Calculated properties

Within HSE06 under pressure (with r2SCAN+rVV10's cells and pressures), Cs2SnO3 (#63) is found to have a dE_g/d ln V of the lowest direct gap (HSE06) of -4.47 eV.